Compound & Symmetry & Functional & Density [g/cm³] & Cohesive energy [eV/atom] & States at Fermi level [per eV per atom] \\
\hline
orthorhombic Ba$_4$Hg & Immm, orthorhombic & r2SCAN+rVV10 & 4.79 & 2.16 & 1.043 \\